{"formula": "Al2Si4O10(O2)", "sg": "P-1", "case": "at 300 K", "xc": "r²SCAN+rVV10", "median free path of the heat carriers [nm]": 39, "κ-weighted median phonon speed [km/s]": 4.2, "median phonon scattering time for heat-carrying modes [ps]": 7.7}
{"formula": "Pb2GdAl3O8", "sg": "Pn-3m", "xc": "r²SCAN", "remark": "has imaginary modes", "lowest phonon frequency ω_min (imaginary shown as negative) [1/cm]": -37, "phonon cutoff frequency [1/cm]": 997}